Simulation summary

| crystal | system | functional | remark | result |
|---|---|---|---|---|
| H/Si(001)-(2×1), H-covered everywhere but the reaction site | reaction BH2* + H* → BH* + H2(g) (elimination from an adsorbed fragment; the group's H leaves with the other site's H) at neighbouring atoms of two dimers in one row (Ge-BH2 and Ge-H), cell cross-section 2.36 nm² parallel to the surface | r2SCAN+rVV10 | not checked against measurements; a lower path may exist; other bonds change too; the surface rearranged as it relaxed | reaction barrier 2.90 eV |
| otherwise Cl-covered Si(001)-2×1 with rebonded SB steps | reaction H* + H* → H2(g) (recombinative desorption) at two neighbouring rebonded atoms at a step's foot (Si-H and Si-H), 4.73 nm² cell | r2SCAN+rVV10 | this method missed its lab check on barriers | reaction barrier 2.35 eV; energy barrier of the reverse surface reaction, from adsorbed products 0.05 eV; effective energy barrier including the desorption step (largest climb from any state to any later state) 2.35 eV |
| bare Cu(111) | reaction C6H4N3* + H2O → benzotriazole + OH* at a full inhibitor layer of benzotriazole (bound by benzotriazole → C6H4N3* + ½ H2; 4.7 per nm²), 1.48 nm² cell | r2SCAN+rVV10 | this method missed its lab check on layers' densities and losses; includes a rearrangement of the surface | activation barrier relative to the adsorbed state 0.09 eV |
| α-cristobalite SiO2(101) slab terminated with OCH3 at 4.9 groups/nm² | reaction aniline → NHPh* + H* (by N-H scission, opening one of the surface's Si-O bonds), cell footprint 1.63 nm² | HSE06-D3(BJ)//r2SCAN+rVV10 | r2SCAN+rVV10 missed its lab check on barriers | activation barrier relative to the adsorbed state 2.22 eV; saddle-point energy relative to the isolated reactants 1.57 eV |
| SiBCN glass (H atomic fraction 8%, model stoichiometry Si28B24N54C8H10) | reaction B-N + H2O → B-OH + H-N of one molecule with one B-N bond, at the bond with the lowest TS energy found | PBE0-D3(BJ) on r2SCAN+rVV10 geometries | barely checked against measurements; the glass is a bond-switching model; this glass's gap and easiest reactions may be those of defects; probably about 0.2 eV too low, to judge by coupled cluster on molecules; the attacked bond doesn't fully break; includes the molecule's move from another atom, where it may react more easily | activation energy relative to the molecule's lowest-energy state next to the bond 0.95 eV |
| hydrogen-terminated Ge(110) surface | reaction H* + H* → H2(g) (recombinative desorption) at two top atoms that surface each other across a trough (Ge-H and Sn-H), cell cross-section 1.36 nm² parallel to the surface | HSE06-D3(BJ)//r2SCAN+rVV10 with a ωB97M-V cluster correction | r2SCAN+rVV10 missed its lab check on barriers | reaction barrier 1.73 eV; energy barrier of the reverse surface reaction, from adsorbed products 0.04 eV; effective energy barrier including the desorption step (largest climb from any state to any later state) 1.83 eV |
| W(110) with 5.3 Cl per nm² on its terrace | etch step *WO2Cl + *Cl → WO2Cl2(g) (the W is an adatom, and takes Cl from the terrace), 1.13 nm² cell | RPBE//r2SCAN+rVV10 | not checked against measurements; a higher saddle may lie on the way | activation energy E_a 1.12 eV; transition-state energy relative to the adsorbed products 0.14 eV; overall activation barrier including product desorption (maximum energy increase from any state to a subsequent one) 2.11 eV |
| clean Mo(110) surface | reaction BuNH2 → C4H10N* + H* (by C-H scission; BuNH2 = butylamine), cell footprint 1.12 nm² | r2SCAN+rVV10 | this method missed its lab check on barriers | activation barrier relative to the adsorbed state 0.62 eV; saddle-point energy relative to the isolated reactants -1.05 eV |
| AlN(10-10) with Al-NH2 and N-H surface groups, one on each top Al and N atom | reaction N-H* + AlMe2(OiPr) → N-AlMe(OiPr)* + CH4 (first ligand exchange), cell cross-section 0.93 nm² parallel to the surface | r2SCAN+rVV10 | this method missed its lab check on barriers; a higher saddle may lie on the way; other bonds change too | E_a from the adsorbed state 1.16 eV; energy of the transition state above the separated reactants -0.62 eV; energy barrier of the reverse surface reaction, from adsorbed products 2.07 eV |
| amorphous Al2O3 with 7.2 × 10¹⁴ F atoms/cm² | etch step *AlF2 + *O + HF(g) + H2O(g) → *AlF2-F + *O-H + H2O(g) (HF splitting its H-F bond over AlF2 and O, with H2O as the proton's relay), initial bond lengths of the site's one Al: Al–F 1.65 and 1.72 Å, Al–O 1.79 and 1.82 Å, 1.11 nm² surface cell | rev-vdW-DF2//r2SCAN+rVV10 | not checked against measurements; a higher saddle may lie on the way; one patch of a glass that a learned potential made; one site of one small amorphous model; other bonds change too; the barrier may be largely the molecule's release from another site; the saddle covers only a later part of the step; the surface is metastable, as it has a lower form | E_a (from the adsorbed state) 0.62 eV; ΔE_TS vs. isolated reactants -1.48 eV |
| fluorinated β-Ga2O3(010), with 2.9 terminal F and 8.7 bridging F per nm² | etch step HF(g) → F (on 1 Ga) + H (on 1 O) (HF splitting its H-F bond, starting over Ga and O), computational cell spanning 1.37 nm² in the surface plane | r2SCAN+rVV10 | not checked against measurements; a higher saddle may lie on the way; the surface is metastable, as it has a lower form | E_a (from the adsorbed state) 1.04 eV; ΔE_TS vs. isolated reactants -0.35 eV; ΔE‡_rev 0.25 eV |
| 4H-SiC(000-1) with bilayer-height steps and H termination away from the reaction site | reaction BH3(g) → BH2* + H* (dissociative adsorption; BH2 goes to the C atom and H to the Si atom) at an atom of a step's edge and a top atom bonded to it (bare Si and bare C), cell cross-section 2.62 nm² parallel to the surface | rev-vdW-DF2//r2SCAN+rVV10 | r2SCAN+rVV10 missed its lab check on barriers | E_a from the adsorbed state 0.08 eV; energy of the transition state above the separated reactants -1.98 eV; backward reaction barrier 1.25 eV |
| bare TiN(100) | reaction Mo(C6H6)2 → C12H11Mo* + H* (by C-H scission, on the surface's metal atoms), 1.16 nm² cell | r2SCAN+rVV10 | this method missed its lab check on barriers | activation barrier relative to the adsorbed state 1.23 eV |
| Si27C18O45H54 model of organosilicate glass (SiCOH) with a methyl-to-silicon ratio of 2:3 | reaction Si-O + HBr → Si-Br + H-O of one molecule with one Si-O bond, at the bond with the lowest TS energy found | r2SCAN on r2SCAN+rVV10 geometries | barely checked against measurements; the glass is a bond-switching model; probably about 0.2 eV too low, to judge by coupled cluster on molecules | activation energy relative to the molecule's lowest-energy state next to the bond 0.86 eV |
| RuAl(110) with 4.0 Cl per nm² on the terrace | etch step *AlCl2 + *Cl → AlCl3(g) (the Al is an adatom, and takes Cl from the terrace), simulation cell with a 1.00 nm² cross-section parallel to the surface | rev-vdW-DF2//r2SCAN+rVV10 | not checked against measurements; its electronic state is in doubt; r2SCAN+rVV10's magnetism here may be an artefact | activation energy E_a 0.27 eV; transition-state energy relative to the adsorbed products 0.10 eV; overall activation barrier including product desorption (maximum energy increase from any state to a subsequent one) 2.28 eV |
| clean Ru(0001) | reaction MoO2Cl* → MoO2* + Cl* (further dissociation; following MoO2Cl2 → MoO2Cl* + Cl*; the grafted Mo is bonded to three Ru of the surface), cell cross-section 1.01 nm² parallel to the surface | r2SCAN+rVV10 | not checked against measurements; a higher saddle may lie on the way | reaction barrier 0.53 eV; backward reaction barrier 0.24 eV |